Computed values

Mg5Se2Te3 in C2/m by HSE03 → computed band gap 1.39 eV
CsKH6SnO6 in R3, #146 by HSE06@PBE → computed band gap 5.44 eV